Calculated properties

- intermetallic Y₂Cu₄Al₃Ga [Amm2, orthorhombic]: DFT (r2SCAN) (remark: doubtful: the cell and its end members may not have kept one structure) alloy formation enthalpy from the I4/mmm parent compounds YCu₂Ga₂ and YCu₂Al₂ -7.847 meV atom⁻¹